Simulation summary

Task: estimate the r2SCAN+rVV10 result for the reaction B-N + HBr → B-Br + H-N of one molecule with one B-N bond in amorphous SiBCN network in which 8% of the atoms are hydrogen (simulation cell Si<sub>28</sub>B<sub>24</sub>N<sub>54</sub>C<sub>8</sub>H<sub>10</sub>) (at one 1.44 Å bond picked as typical, with the attacked B bonded to 2 N and 1 C, and the leaving N to 1 H and 2 B at angles of 104° and 114° to the bond, before the molecule comes) (remark: the glass is a bond-switching model).
Answer: net atomic charge on the attacked B (Bader) 2.16 e and net Bader charge on the departing N -2.00 e